First-principles data

Task: estimate the r2SCAN+rVV10 result for Pu2YRb3S6 (space group C2/m, no. 12).
Answer: V/N 27.9 Å3/atom

Task: estimate the r2SCAN+rVV10 result for EuSrTe2 (space group R-3m, no. 166).
Answer: magnitude of the spin contribution to the europium magnetic moment in the presence of SOC 6.87 μB and total spin mag. moment incl. SO coupling 6.98 μB per formula unit

Task: estimate the r2SCAN result for Zn2AuLaGe (space group Imm2, no. 44).
Answer: V/N 19.9 Å3/atom

Q: What does r2SCAN+rVV10 give for Ba3ScTe5 (space group P63/mcm)?
A: The wavelength of the dip in reflectivity is 660 nm and the dip reflectivity R_dip is 23 %.

Q: What does r2SCAN+rVV10 give for BiGd3O4I4 (space group Amm2, no. 38)?
A: The hole effective mass along the b axis is 0.39 m_0 and the hole eff. mass (a direction) is 1.0 m_0.

Task: estimate the r2SCAN+U result for Ni2HgF6 (space group P-31m, no. 162).
Answer: E_hull 22 meV atom⁻¹, calculated density 6.17 g/cm^3 and formation energy per atom including spin-orbit coupling -2.051 eV/atom

Q: What does r2SCAN give for Cu2Pt3Pd (space group Fddd, no. 70)?
A: The Pd 4d PDOS per atom integrated over occupied states is 9.4, the barycentre of the filled part of the Pd 4d band referenced to the Fermi energy is -2.59 eV, the Pt 5d PDOS per atom integrated over occupied states is 9.0, the barycentre of the filled part of the Pt 5d band referenced to the Fermi energy is -3.35 eV, the Cu 3d PDOS per atom integrated over occupied states is 9.8 and the barycentre of the filled part of the Cu 3d band referenced to the Fermi energy is -2.19 eV.

Q: What does r2SCAN give for Cu6Pt2Pd (space group R-3m, no. 166)?
A: The V/N is 12.9 Å3/atom.

Task: estimate the r2SCAN result for Ir3Ca3Si8 (space group F-43m, no. 216).
Answer: electronic density of states at the Fermi level N(EF) 0.30 per eV per atom

Task: estimate the r2SCAN result for AuCoV4C2 (space group P-6m2, no. 187).
Answer: density of states at the Fermi energy including spin-orbit interaction 0.70 per eV per atom

Task: estimate the r2SCAN+rVV10 result for AuNa5Sb2 (space group R-3m, no. 166).
Answer: Au 5d PDOS per atom integrated over occupied states 9.8, centroid of the occupied Au 5d PDOS (E_VBM = 0) -4.33 eV, Sb 5s PDOS per atom integrated over occupied states 1.7, centroid of the occupied Sb 5s PDOS (E_VBM = 0) -8.78 eV, Sb 5p PDOS per atom integrated over occupied states 4.5 and centroid of the occupied Sb 5p PDOS (E_VBM = 0) -1.61 eV

Task: estimate the r2SCAN result for Ca10O26P6 (space group P-3, no. 147).
Answer: V/N 12.3 Å3/atom

Task: estimate the r2SCAN result for Al4Ga2Ba (space group Cmmm, no. 65).
Answer: Al 3p PDOS per atom integrated over occupied states 2.1 and barycentre of the filled part of the Al 3p band referenced to the Fermi energy -4.10 eV

Task: estimate the r2SCAN+rVV10 result for Np(IO3)4 (space group P42/n).
Answer: effective mass of electrons along the crystallographic c axis 13 m_0

Task: estimate the r2SCAN result for Ga4Ti2Tm (space group I4/mmm, no. 139).
Answer: mean Bader charge on thulium atoms 1.50 e, mean Bader charge on titanium atoms 1.04 e and mean Bader charge on gallium atoms -0.90 e

Task: estimate the r2SCAN+rVV10 result for Bi2SnY4 (space group I-42d, no. 122).
Answer: spontaneous magnetization 0.11 T and DOS spin polarization at EF 96 %